Formula; Space group; Case; Method; Result
aluminum (Al); -; (110) facet, 9.9 Å thick layer; DFT-PBEsol; DOS near EF (about ±0.2 eV) 0.514 states/eV per atom
MoSSe; P63mc; Bi substitutional on S (BiS), substituted fraction x = 1/8; LAK; "total spin magnetic moment of the cell 1 μB; maximum local spin moment 0.286 μB"